Calculated properties

* Ti₃SeS₂ (No. 187), Hf(Ti) defect (next to 3 S and 3 Se), 1 out of 12: PBE substitution energy 0.0 eV
* B2 FeCo (Pm-3m), (110) surface, 7.9 Å film: PBEsol mean distance to the nearest neighbour 2.378 Å, distance between the film's outermost nuclei 5.987 Å, shortest distance between two atoms 2.330 Å
* Mn₂SnMoO₇ (No. 8), neutral V(O) defect (site 1 of 5), periodic cell with 33 atoms: PBE net spin moment of the cell 28 μB, largest spin moment on one atom 4.492 μB
* HfZrSi₂O₈ (No. 82), neutral V(Si) defect (site 1 of 2), vs. pure elements, 24 atoms/cell: PW91 (remark: doubtful: it includes the strain energy of another functional's geometry) defect formation energy 13.7 eV